crystal  system  method  remark  result
aqueous conversion of [Al(C3H3O4)(H2O)4]²⁺ (octahedral, singlet, ligand bound by 2 carboxyl O, protonated at carboxyl O) to [Al(C3H3O4)(H2O)5]²⁺ (octahedral, singlet, ligand bound by 1 carboxyl O, protonated at carboxyl O)  balanced by liquid water; ligand, in any protonation state: malonate  ωB97M-V/SMD//B3LYP-D4 with no outer waters  not checked against measurements  standard Gibbs free energy change at 25 °C -2.9 kJ/mol
nitrogen-doped 2H-WS$_{2}$ (P63/mmc) at a doping level of 5.7×10²⁰ atoms/cm³ (1.56% S-site substitution)  bulk layered crystal, periodic array of neutral dopants, at the undoped r2SCAN+rVV10 lattice, no spin-orbit coupling  r2SCAN on r2SCAN+rVV10 geometries  not checked against measurements  doping-induced valence band edge shift (aligned at the host cores) 0.137 eV; valence-band-edge spectral weight after doping 86 %; N character of the VBM 4.1 %; conduction-band shift ΔE$_{c}$ relative to the undoped crystal, aligned at the host cores 0.049 eV; retained spectral weight at the conduction band minimum (CBM) 96 %; proportion of the CBM wavefunction residing on N 0.2 %